First-principles data

brookite (titania); GGA-PBEsol; calculated E$_g$: 2.30 eV; vs expt.: band gap = 3.2 eV (brookite, approximate)
CH$_7$In$_3$O [P-1]; LDA; calculated E$_g$: 1.52 eV